Calculated properties

r2SCAN gives an O atom (bonded to 1 In, 2 Ga and 1 Zn; 3.75 Å from the defect) at interstitial H (charge -1; as a hydroxyl; nearest metals Ga at 2.3 Å, Ga at 2.4 Å, Zn at 2.4 Å, In at 2.6 Å and Zn at 2.7 Å) in InGaZnO4 (amorphous) (remark: not checked against measurements; a learned potential made the glass; it may ionize in a larger cell; metals trap two of the electrons, and in HSE06 such forms are almost never as stable as charge +1; includes a lasting rearrangement of the glass; without the cell's charged background, about 0.2 eV higher per unit of positive charge; with the core hole its sign may differ) an initial-state O 1s binding-energy shift (relative to its element's mean in the defect-free film) of 0.34 eV and an initial-state O 1s binding-energy shift (relative to the same atom without the defect) of -0.21 eV.